Calculations on cleavage along a (10-10) plane doped with O at N sites in hexagonal tantalum mononitride [P-6m2, #187] (WC-type, O at 2.95 atoms/nm² (1 per 4 primitive cells of the plane), neutral cell, cleavage between planes 1.70 Å apart, N outermost on one fracture face and Ta on the other) with r2SCAN (remark: not checked against measurements; r2SCAN probably overstates the clean faces' magnetism; the clean faces are a reconstruction, which may need heat to form) yield a change in the relaxed work of separation per O atom (its segregation energy from the crystal to the new surface, negative if it embrittles) of -2.54 eV, a relative change in the relaxed work of separation (from the pure crystal's) of -28.8 % and a relaxed work of separation (both faces together) of 2.97 J/m².